Computed values

rhombohedral ZnNi$_3$O$_7$ (R$\bar{3}$), biaxial ε$_∥$ = +1%, (0001) plane by DFT-PBEsol => energy relative to the unstrained cell 1.995 meV/atom, mean in-plane stress, positive in tension 3.391 GPa
monoclinic BaCF (C2/m), under +3% shear between [100] and [010] by N12 => energy relative to the unstrained cell 1.270 meV/atom, shear stress 0.653 GPa
tetragonal ZnPt$_3$V$_2$ (P4/mmm), biaxial ε$_∥$ = +0.8%, (110) plane by PET-OMat-S (machine-learned potential) => energy relative to the unstrained cell 1.552 meV/atom, mean in-plane stress, positive in tension 2.108 GPa
Ti2RuSi2 (P4/mbm), -2.4% uniaxial strain along [100], other dimensions held by PET-OMAD-S (machine-learned potential) => energy relative to the unstrained cell 6.999 meV/atom, uniaxial stress, positive in tension -6.608 GPa
rhombohedral Sn$_3$HfS$_7$Se (R3m), biaxial ε$_∥$ = -2.4%, (0001) plane by MACE-MPA-0 (machine-learned potential) => energy relative to the unstrained cell 8.193 meV/atom, mean in-plane stress, positive in tension -2.359 GPa
monoclinic CuCsAs (C2/m), biaxial ε$_∥$ = -0.5%, (100) plane by PET-OMAD-S (machine-learned potential) => energy relative to the unstrained cell 0.264 meV/atom, mean in-plane stress, positive in tension -0.285 GPa
CoNiFeCu (Pmm2), -1.5% biaxial strain in the (001) plane by CHGNet 0.3.0 (machine-learned potential) => energy relative to the unstrained cell 3.041 meV/atom, mean in-plane stress, positive in tension -3.031 GPa
tetragonal niobium tetratelluride (P4/mcc), biaxial ε$_∥$ = -0.75%, (100) plane by MACE-MPA-0 (machine-learned potential) => energy relative to the unstrained cell 0.923 meV/atom, mean in-plane stress, positive in tension -0.677 GPa